{"formula": "moly disulfide", "case": "2D form, +2% equibiaxial in-plane strain", "xc": "DFT-HSE06", "electron affinity [eV]": 4.38}
{"formula": "SnAsSe3", "case": "sheet, +1.2% uniaxial strain in its plane, at right angles to a shortest lattice vector", "xc": "HSE03", "remark": "doubtful: the k-points may have missed a band edge, or a crossing of bands", "electron affinity [eV]": 4.42}
{"formula": "ordered InCl0.5Br0.5", "case": "2D form", "xc": "HSE06@PBE", "remark": "doubtful", "electron affinity [eV]": 2.35}
{"formula": "WMoS4", "case": "sheet, +4% biaxial strain in its plane", "xc": "DFT-HSE06", "electron affinity [eV]": 4.52}